Computed values

With HSE06 on r2SCAN+rVV10 geometries, we obtain for an unsupported (100) nanosheet comprising 6 cationic layers of m-Hf0.5Zr0.5O2 (P21/c) (27 Å² in-plane cell with alternate Hf and Zr layers, 2 O replaced by 2 × 2 F at each of the two surfaces) (remark: not checked against measurements; the k-mesh can miss a band edge) an E_vac − E_VBM averaged over both surfaces of 8.07 eV, an electron affinity averaged over both surfaces of 2.81 eV and a calculated Eg (counting any surface states) of 5.27 eV.
With HSE06 on r2SCAN+rVV10 geometries, we obtain for an unsupported 8-cation-layer (101) slab cleaved from ferroelectric o-HfO2 (Pca21) (polar axis c, with 1 × (O²⁻ added on the positive face and O²⁻ taken off on the negative face) per 36 Å² cell) (remark: this method missed its lab check; the k-mesh can miss a band edge) a bulk-referenced ionization potential of the positively polarized surface of 7.47 eV and an ionisation energy from the bulk band edge (polarisation's negative face) of 6.05 eV.
Calculations on a free-standing (111) film of 5 cation layers cut from monoclinic (P21/c) ZrO2 (with 4 HF taken up on each face per 49 Å² cell) with one-shot HSE06 on r2SCAN+rVV10 orbitals and geometries (remark: not checked against measurements; sensitive to the arrangement of H; the k-mesh can miss a band edge) yield an E_vac − E_VBM averaged over both surfaces of 8.59 eV, an electron affinity averaged over both surfaces of 3.16 eV and a calculated Eg (counting any surface states) of 5.43 eV.